Simulation summary

## lateral N diffusion within the coincidence-lattice interface of Rh(111) on Ti-terminated TiN(111), domain-matched at 16:13 surface unit cells, 13.9° twist, TiN carrying strains of -0.4% and -0.4%
r²SCAN results
remark: this method missed its lab check; an idealized interface
energy of substitutional N relative to the lowest-energy N configuration there: 1.12 eV
relative energy of interstitial N, referenced to the most stable N state there: 0.00 eV

## Al(CH3)* on Ru(0001), 1.02 nm² of surface per periodic cell
rev-vdW-DF2 results
work function at a coverage of 8.8 per nm²: 4.63 eV
mean Bader partial charge summed over each adsorbate, at 8.8 adsorbates per square nanometer: 1.08 e
work function at a coverage of 9.8 per nm²: 4.71 eV
mean Bader partial charge summed over each adsorbate, at 9.8 adsorbates per square nanometer: 1.10 e
work function at a coverage of 11.8 per nm²: 3.88 eV
mean Bader partial charge summed over each adsorbate, at 11.8 adsorbates per square nanometer: 1.09 e

## magnesium- and titanium-codoped wurtzite AlN, with 8.33% and 8.33% of cation sites occupied, respectively, (0001) film, ε_xx = ε_yy = -1%, single SQS cell (Al40Mg4Ti4N48), single ferroelectric domain
PBEsol results
remark: not checked against measurements
C11: 356 GPa
C12: 150 GPa
C13: 116 GPa
C33: 313 GPa
C44: 97 GPa

## Si(100)-(2×1) with two F atoms per dimer, one at each end, C atom (bonded to 3 H and N; one of 2 alike) of intact adsorbed SiMe3(NMe2), adsorbed at a surface density of 0.85 × 10¹⁴ per cm²
PBEsol ΔSCF on r2SCAN+rVV10 geometries results
remark: not checked against measurements
XPS chemical shift of C 1s with respect to C bonded to 3 H and one N in gaseous (dimethylamino)trimethylsilane: 0.80 eV

## oxygen vacancy with incorporated chlorine near the interface between amorphous SiO2 and the amorphous InGaZnO4 beneath it, d_int = 0.8 Å (in a-InGaZnO4, from interface #1)
r²SCAN results
remark: one site in one model; not checked against measurements
energy released on binding a free Cl atom, with the defect in charge state +1 both before and after: 4.53 eV

## amorphous In-Ga-Zn-O (In:Ga:Zn = 3:1:1), Zn atom (bonded to 5 O at 2.01 to 2.10 Å), quenched sample no. 4, free of defects
r2SCAN with semicore states results
remark: such values missed their lab check; a learned potential made the glass
QCC C_Q for Zn-67: 8.4 MHz

## gas-phase oxidative addition CuCp + NH3 → CuH(NH2)Cp
PW6B95-D3(BJ)//ωB97X-D3(BJ) results
remark: the same calculation in ωB97M-V missed its lab check on activation energies
activation enthalpy at 298 K relative to the separated reactants on the triplet surface: 224.1 kJ mol⁻¹

## Sc/Ta co-doped tetragonal ZrO2 (P42/nmc) with 6.25% Sc and 6.25% Ta on the cation sites, stress-free, Zr28Sc2Ta2O64 SQS supercell, one configuration
r2SCAN+rVV10 results
remark: this method missed its lab check
direction-averaged clamped-strain static permittivity: 52.8
smallest principal component of the clamped static dielectric tensor: 18.7
ε_2^S (static, ε_1^S ≤ ε_2^S ≤ ε_3^S, principal values): 66.2
largest principal low-frequency dielectric constant, clamped (fixed strain): 73.6

## NiCl2(10-14), reaction Ni* + 2 Cl* + CO(g) → Ni vacancy + NiCl2(CO)(g) at a top Ni atom (originally bonded to 5 Cl), simulation cell with a 1.44 nm² cross-section parallel to the surface
HSE06-D3(BJ)//r2SCAN+rVV10 results
remark: not checked against measurements; another spin state is close in energy
net reaction energy per atom removed: 2.73 eV

## gaseous C2HCl3⁺, doublet, cation of: trichloroethylene
ωB97X-D3(BJ) results
minimum Hirshfeld atomic charge q(Cl): 0.23 e
maximum Cl partial atomic charge (Hirshfeld): 0.26 e
Hirshfeld fragment charge q(CH): 0.19 e
charge from Hirshfeld population analysis on the C atom with no H attached: 0.08 e
least positive Hirshfeld spin population of any chlorine atom: 0.12
highest Hirshfeld spin population among the chlorine atoms: 0.22

## gas-phase reaction NbCl5 + H2 → NbHCl4 + HCl
transition-state theory on PBE0-D3(BJ) results
remark: not checked against measurements
log10 of the pseudo-first-order rate constant in s⁻¹ at 100 Pa of co-reactant and 200 °C: -6.6
log10 of the pseudo-first-order rate constant in s⁻¹ at 100 Pa of co-reactant and 300 °C: -4.7
log10 of the pseudo-first-order rate constant in s⁻¹ at 100 Pa of co-reactant and 400 °C: -3.4

## amorphous InGaZnO4 of low density (4.75 g/cm³), O atom (of a hydroxyl; neighbours Zn at 2.12 Å (which has 4 O), Zn at 2.13 Å (4 O), In at 2.21 Å (6 O); H at 0.996 Å; 1.0 Å from the defect) at interstitial H (charge +1; as a hydroxyl; nearest metals Zn at 2.5 Å, In at 2.6 Å, Zn at 2.6 Å, In at 2.8 Å and In at 3.0 Å)
LAK ΔSCF on r2SCAN geometries results
remark: a learned potential made the glass; without the cell's charged background, about 0.2 eV higher per unit of positive charge
O 1s core-level shift (CLS) from the mean O binding energy in the pristine film: 2.06 eV

## tetragonal (P42/nmc) ZrO2, clamped to the polar phase's (111) plane at +3% biaxial strain, in its own lowest orientation
r2SCAN+rVV10 results
remark: not checked against measurements; the tetragonal cell is distorted, and is tetragonal only on average; the atoms moved further after the cell was relaxed, which leaves some stress
calculated energy gap: 4.36 eV

## polar orthorhombic HfO2 with Ce substituting for 6.25% of the cations, +3% biaxial strain relative to the polar phase's (111) plane, lowest-energy orientation for this phase, one Hf30Ce2O64 SQS cell
r²SCAN results
remark: not checked against measurements
min(a_pc, b_pc, c_pc): 5.130 Å
b_pc (a_pc ≤ b_pc ≤ c_pc): 5.136 Å
longest pseudocubic lattice parameter: 5.345 Å

## gaseous SiCl3(acac), name: (acetylacetonato)trichlorosilane
B2GP-PLYP-D3(BJ)//ωB97X-D3(BJ) results
remark: not checked against measurements
ionization energy without geometry relaxation: 9.91 eV
IP_ad (cation is a complex of weakly interacting fragments): 8.72 eV
vertical electron affinity (VEA): 0.94 eV
EA_adiab: 1.52 eV
anion vertical detachment energy: 1.97 eV

## gaseous Ge(SiCl3)Cl3⁻, doublet, anion of: trichloro(trichlorosilyl)germane
ωB97X-D3(BJ) results
ZPE: 0.257 eV
lowest harmonic vibrational frequency: 21 cm⁻¹
highest harmonic vibrational frequency: 571 cm⁻¹

## unsupported 4-cation-layer (011) slab cleaved from ferroelectric o-HfO2 (Pca21), P ∥ c, 3 H2O(ads) per face and 1 H⁺ transferred (+ face → − face) per 37 Å² cell
r2SCAN+rVV10 results
remark: not checked against measurements
layer-averaged bond length for cation layer 1 (layer 1 at the positive polar face): 2.105 Å
layer-averaged bond length for cation layer 2 (layer 1 at the positive polar face): 2.142 Å
layer-averaged bond length for cation layer 3 (layer 1 at the positive polar face): 2.129 Å
layer-averaged bond length for cation layer 4 (layer 1 at the positive polar face): 2.110 Å

## amorphous In-Ga-Zn-O (In:Ga:Zn = 4:2:3), O atom (bonded to 1 Ga and 2 Zn; 3.41 Å from the defect) at an O vacancy holding two H (charge +2; as one H on metal and a hydroxyl; the missing O was bonded to 3 In; nearest metals In at 2.1 Å, In at 2.5 Å, Zn at 2.8 Å, In at 2.9 Å and Zn at 3.4 Å)
r²SCAN results
remark: not checked against measurements; a learned potential made the glass; without the cell's charged background, about 0.2 eV higher per unit of positive charge; with the core hole its sign may differ
O 1s BE shift (initial state only) vs. mean O BE of the defect-free film: -0.33 eV
initial-state ΔBE(O 1s) vs. the same atom without the defect: -0.05 eV

## amorphous oxide of Ga and Zn in the atomic ratio 1:1, Zn atom (neighbours O at 1.87, 1.92 and 1.97 Å; nearest metal Ga at 2.90 Å; 2.08 Å from the defect) at an O vacancy (charge +1; the missing O was bonded to 1 Ga and 2 Zn; nearest metals Ga at 1.8 Å, Zn at 2.1 Å, Zn at 2.2 Å, Ga at 2.9 Å and Ga at 3.3 Å)
r²SCAN results
remark: a learned potential made the glass; this form is never the stable one in HSE06
s contribution to the local spin moment in the PAW sphere: 0.039 electrons
l = 1 projected spin population in the atom's PAW augmentation sphere: 0.043 electrons
local d spin magnetization in the PAW sphere: 0.008 electrons

## amorphous In-Zn oxide (In:Zn = 1:1), Zn atom (bonded to 4 O; 3.16 Å from the defect) at interstitial H (charge -1; as a hydroxyl; nearest metals Zn at 2.5 Å, Zn at 2.6 Å, Zn at 2.7 Å, In at 2.8 Å and Zn at 3.0 Å)
HSE06 on r2SCAN geometries results
remark: such values missed their lab check; a learned potential made the glass; it may ionize in a larger cell; metals trap two of the electrons, and in HSE06 such forms are almost never as stable as charge +1; includes a lasting rearrangement of the glass
QCC C_Q for Zn-67: 22.8 MHz

## amorphous Al2O3 with 7.2×10¹⁴ OH/cm², reaction [C11H19O2]* + Mo(CO)6 → [C11H19O2]Mo(CO)5* + CO at a full inhibitor layer of 2,2,6,6-tetramethyl-3,5-heptanedione (enol) (bound by Hthd + OH* → C11H19O2* + H2O; 1.8 per nm²), 1.11 nm² slab cell, gas phase at 10 Pa
transition-state theory on rev-vdW-DF2//r2SCAN+rVV10 results
remark: not checked against measurements; one patch of a glass that a learned potential made; the slab has a lower form; with estimated vibrations
log10 of the site-normalized net reaction rate in s⁻¹ at 150 °C, with competing channels neglected: -20.8
log10 of the site-normalized net reaction rate in s⁻¹ at 250 °C, with competing channels neglected: -16.9
log10 of the site-normalized net reaction rate in s⁻¹ at 350 °C, with competing channels neglected: -14.2

## amorphous SiO2 with 4.1 OH per nm², surface O atom (bonded to Si, and to C of the adsorbate; accepting an H bond from O; 0.9 Å below the adsorbate-free surface's top heavy atom) beside reacted HCHO (inserted into a surface Si-O bond), coverage 0.69 per nm²
PBEsol ΔSCF on r2SCAN+rVV10 geometries results
remark: its lab check passed, but had no case like this; one small patch, and a learned potential made the glass; the surface is metastable, as it has a lower form; other products may be lower
O 1s BE (vs. E_vac of the adsorbate-free surface, one-point calibration to experiment): 538.83 eV
O 1s core-level shift with respect to the substrate line: 0.67 eV

## bixbyite In2O3 (Ia-3), V_In, charge +2, spin 3/2, on the In site with 6 O at a mean 2.19 Å, about C2 symmetry, nucleus: O with 1 O at 1.31 Å and 1 In at 2.47 Å, 3.51 Å from the atom with the most spin, mean of 2 alike
r2SCAN on HSE06 geometries results
remark: a lower, rearranged state exists; the state is in doubt; the ground state is unsure; the sign means little, as η is near 1
oxygen-17 quadrupole coupling constant (QCC): -14.1 MHz

## C (Fd-3m), interstitial Mo, neutral, 1e20 defects/cm³
PBEsol (partly with r2SCAN force constants) + T-matrix and Boltzmann transport results
remark: the same calculation in r2SCAN missed its lab check; from a small supercell, whose images affect the defect strongly
κ_L reduction at room temperature: 82 %
extra thermal resistivity at room temperature: 2.0 m K/kW

## SiO2 on Si0.75Ge0.25(001) strained to Si, Si dangling bond (backed by two Si and one Ge, a centre of the Pb family) near the interface, 0.9 Å into the Si0.75Ge0.25 from interface 1, total charge 0, reaction: Si-H + HCl → Si-Cl + H2
r²SCAN results
remark: one path at one site in one model; not checked against measurements
E(initial) w.r.t. isolated passivated site (q = 0) + gas-phase HCl: 0.52 eV
TS energy vs. isolated neutral passivated site + HCl(g): 1.38 eV
energy of the reaction end point, taking the isolated charge-neutral passivated site plus HCl(g) as zero: -0.33 eV
reaction energy from isolated reactants to isolated products: -0.60 eV

## β-Ga2O3 (C2/m), La on Ga's site, octahedral Ga site, neutral, 1e20 defects/cm³
r2SCAN + T-matrix and Boltzmann transport results
remark: this method missed its lab check
⟨τ_ph-def⁻¹⟩ at 1.5 THz: 98 ns⁻¹
⟨τ_ph-def⁻¹⟩ at 2 THz: 34 ns⁻¹
⟨τ_ph-def⁻¹⟩ at 3 THz: 110 ns⁻¹
⟨τ_ph-def⁻¹⟩ at 4 THz: 85 ns⁻¹
⟨τ_ph-def⁻¹⟩ at 6 THz: 86 ns⁻¹

## sandwich of m-phase HfO2(010) between tungsten (110) slabs (oxygen content raised by 5.6 atoms per nm²), O atom (bonded to 4 Hf at 2.12 to 2.39 Å; 3.5 Å from the defect's centre; 4.1 Å into the monoclinic HfO2(010) from the electrode's outer plane) at N on O's site (1.7 Å into the monoclinic HfO2(010) from the electrode's outer plane) in a stack
PBEsol ΔSCF on r2SCAN geometries results
remark: atoms' shifts narrowly missed their lab check; one small model of the interface
O 1s BE shift vs. the same atom without the defect: -0.11 eV
O 1s initial-state shift referenced to the same atom without the defect: -0.08 eV
O 1s ΔBE, final-state part (with defect minus without, same atom): -0.03 eV

## monoclinic Al7BN8 (Cm), Ti_Al, ordered compound, not a random alloy, Wyckoff site 4b, 4 × N at d_avg = 1.90 Å
G0W0@r2SCAN + r2SCAN relaxation energies results
remark: less sure for a partly filled d or f shell; a charge may not be stable; the carriers may be the host's own; the host's gap may be too narrow; not converged with the cell's size; not checked against measurements
(2−/−) level relative to the valence band maximum: 5.16 eV

## antipolar orthorhombic (Pbca) ZrO2 with Ti on 6.25% of the cation sites, clamped to the polar phase's (001) plane at +2% biaxial strain, in its own lowest orientation, one quasi-random Zr30Ti2O64 cell
PBEsol results
remark: not checked against measurements
min(a_pc, b_pc, c_pc): 4.918 Å
b_pc (a_pc ≤ b_pc ≤ c_pc): 5.131 Å
longest pseudocubic lattice parameter: 5.354 Å

## bare Si(100), with buckled dimers (p(2×2)) versus methylated amorphous SiO2 (a model of SiOCH), with 2.8 Si-CH3 and 1.4 OH per nm², initial uptake of SiH3Cl with no inhibitor, precursor at 10 Pa
transition-state theory on rev-vdW-DF2//r2SCAN+rVV10 (no better than guessing on published processes) results
remark: this method missed its lab check on sticking probabilities; first steps on ideal surfaces, not a film's selectivity; one patch of a glass that a learned potential made; the slab may have a lower form; this approach missed its lab check on selectivity
log10 uptake rate ratio (bare Si to SiOCH) at 400 °C: 7.1
log10 uptake rate ratio (bare Si to SiOCH) at 500 °C: 6.0

## β-phase Ga2O3 (C2/m) at a doping level of 3.2×10²¹ cm⁻³ (B substituting for 8.33% of the Ga atoms), neutral dopants periodically arranged on sites with 4-fold oxygen coordination, undoped lattice constants from r2SCAN, SOC omitted
LAK on r2SCAN geometries results
remark: not checked against measurements
shift of the valence band maximum on doping, referenced to the host atomic cores: -0.026 eV
Bloch character retained by the valence band edge: 78 %
atom-projected weight of B at the valence band edge E_V: 0.0 %
ΔE_CBM (doped minus undoped, host cores aligned): 0.100 eV
conduction-band-edge spectral weight after doping: 94 %
B character of the CBM: 1.1 %

## wurtzite AlN (P63mc), O on N's site next to a vacancy of N, charge -1, spin 1/2, about Cs symmetry, nucleus: Al with 3 N at 1.92 to 1.93 Å and 1 Al at 2.61 Å, 2.61 Å from the atom with the most spin
HSE06 results
²⁷Al nuclear quadrupole coupling constant (NQCC): -7.28 MHz
quadrupolar asymmetry parameter η_Q: 0.12
local spin population from Voronoi analysis: 0.037 electrons
atomic s spin population ρ_s (PAW sphere): -0.004 electrons
local p-channel spin population (PAW-sphere projection): -0.001 electrons
d-projected spin magnetization within the atom's PAW sphere: 0.005 electrons